Simulation summary

r2SCAN gives Ti₂GaSr₃O₉ (P3̄m1) a reflectance at 450 nm of 14 %, a reflectance at 550 nm of 12 %, a reflectance at 633 nm of 10 % and a reflectance at 650 nm of 10 %.
r2SCAN gives ordered Sr₀.₅Ca₀.₅Ga (Cmcm) an ε2^inter(0.5 eV) of 23, an ε2^inter(0.75 eV) of 18, an ε2^inter(1 eV) of 22, an ε2^inter(1.25 eV) of 20, an ε2^inter(1.5 eV) of 20 and an ε2^inter(2 eV) of 14.
r2SCAN gives K₂N₂O₅ (P1) an electron DOS mass mde of 11 m₀, an effective density of states in the conduction band at 300 K of 9.1e+20 cm^-3, an energy offset of the second conduction band from the first of 0.31 eV, a hole eff. mass of 10 m₀, a hole density-of-states effective mass of 22 m₀ and an effective density of states in the valence band at 300 K of 2.5e+21 cm^-3.
r2SCAN predicts that Re₂Eu₅O₁₂ (C2/m) has a size of the spin moment per europium atom with spin-orbit interaction included of 6.14 μB, a size of the spin moment per rhenium atom with spin-orbit interaction included of 0.28 μB and a total spin moment (SOC included) of 32.81 μB per formula unit.